Co$_{3}$Ni$_{2}$Al$_{5}$ (101) in P4/mmm (d$_{slab}$ = 11.1 Å) was studied in PBEsol, where its D(E) averaged from about 0.2 eV below to about 0.2 eV above E$_{F}$ equals 0.541 states/eV per atom, its spin polarization ratio near the Fermi energy equals -9.42 % and its largest single-site spin moment (m$_{max}$) equals 1.256 μB.
Cr$_{4}$GeSe$_{8}$ in F-43m was studied in PBEsol, where its D(E) averaged from about 0.4 eV below to about 0.4 eV above E$_{F}$ equals 0.343 states/eV per atom, its spin polarization ratio near the Fermi energy equals 59.97 % and its largest single-site spin moment (m$_{max}$) equals 2.715 μB.
BaCuAs (100) in I4$_{1}$md (d$_{slab}$ = 6.6 Å) was studied in r2SCAN, where its E$_{surf}$ equals 0.95 J/m².
ScZn$_{2}$ (10-10) in P6$_{3}$/mmc (d$_{slab}$ = 4.5 Å) was studied in r2SCAN, where its average nearest-neighbor distance ⟨d$_{NN}$⟩ equals 2.698 angstrom, its geometric slab thickness excluding atomic radii equals 3.422 angstrom and its separation of the closest pair of atoms equals 2.518 angstrom.
Neutral $\mathrm{C_{i}}$ in Au$_{3}$In$_{4}$Sn$_{2}$ in I-4m2 (45-atom cell, μ$_{i}$ = μ$_{i}$(pure element)) was studied in rev-vdW-DF2 (remark: doubtful: it includes the strain energy of another functional's geometry), where its formation energy equals 4.08 eV.
The (11-20) surface of ZnGaAsS in R3m (13.7 Å film) was studied in PET-OMAD-S (machine-learned potential), where its E$_{surf}$ equals 0.54 J/m².
Within r2SCAN, boron substituting for copper in chalcopyrite CuInS2 (1 out of 8) is found to have a unit-cell parameter a of 5.588 angstrom, a c-axis length of 10.76 angstrom, a ⟨d$_{NN}$⟩ (dopant site, 4-fold coordination) of 1.946 angstrom and a relative variation of the volume per atom of -1.038 %.
Within TM, NiSbO$_{2}$ in C222$_{1}$ (remark: doubtful: it includes the strain energy of another functional's geometry) is found to have a ΔE$_{f}$ of -0.94 eV per atom.
Within r2SCAN, Y$_{6}$GaSb$_{2}$ (10-10) in P-62m (d$_{slab}$ = 14.1 Å) is found to have a calculated band-gap energy of 0.00 eV.
Within r2SCAN, the (11-20) surface of BaAgZn2 in R3m (11.2 Å film) is found to have a WF of 2.98 eV.
Within r2SCAN, NbIr (001) in Pmma (d$_{slab}$ = 14.5 Å) is found to have a WF of 4.36 eV.
The (001) surface of Ti2Cr2C3 in C2/m (4.8 Å film) was studied in r2SCAN, where its calculated band-gap energy equals 0.00 eV.
Within r2SCAN, $\mathrm{Zn_{In}}$ in Zr$_{6}$PdIn in Pm-3 (1 of 4 replaced) is found to have a D(E) averaged from about 0.4 eV below to about 0.4 eV above E$_{F}$ of 1.039 states/eV per atom.
Sn$_{5}$S$_{6}$ (010) in C2/m (d$_{slab}$ = 11.2 Å) was studied in SOGGA, where its IP equals 4.86 eV.
Within r²SCAN+D3(BJ), TaSe$_{2}$H in R3m is found to have an electron effective mass of 0.57 mₑ.
$\mathrm{Ge_{Al}}$ in Sc$_{9}$ZrAl$_{2}$ in P4/mmm (1 of 4 replaced) was studied in r2SCAN, where its substitution energy equals -0.57 eV.
FrAsH in C2/m was studied in PBEsol, where its ΔE$_{f}$ equals -0.25 eV per atom.
Pt$_{2}$S$_{3}$ in R-3m was studied in rVV10, where its D(E) averaged from about 0.4 eV below to about 0.4 eV above E$_{F}$ equals 0.282 states/eV per atom.
Neutral $\mathrm{Pd_{Pt}}$ (site 1 of 4) in Pt$_{9}$Pd$_{2}$Au in P4/mmm (24-atom cell, μ$_{i}$ = μ$_{i}$(pure element)) was studied in PBEsol, where its formation energy equals -0.23 eV.
Neutral $\mathrm{V_{Sc}}$ in MgSc$_{2}$InN in P4/mmm (30-atom host supercell) was studied in r²SCAN+D3(BJ), where its D(E) averaged from about 0.4 eV below to about 0.4 eV above E$_{F}$ equals 0.316 states/eV per atom.
Within LDA, neutral $\mathrm{V_{Sc}}$ in L12 ScAl$_{3}$ (32-atom host supercell) is found to have a D(E) averaged from about 0.4 eV below to about 0.4 eV above E$_{F}$ of 0.342 states/eV per atom.
Neutral $\mathrm{N_{i}}$ in Al$_{5}$N$_{4}$P in I-4m2 (50-atom cell, μ$_{i}$ = μ$_{i}$(pure element)) was studied in PBEsol, where its formation energy equals -0.57 eV.
Ga$_{2}$Al$_{3}$PAs$_{4}$ (11-20) in R3m (d$_{slab}$ = 6.0 Å) was studied in HISS, where its calculated minimum vertical band gap equals 1.289 eV.
Within r2SCAN, $\mathrm{In_{Mg}}$ in karrooite (MgTi$_{2}$O$_{5}$) in Cmcm (1 of 6 replaced) is found to have a net μ$_{spin}$ per cell of 1 μB and a largest single-site spin moment (m$_{max}$) of 0.077 μB.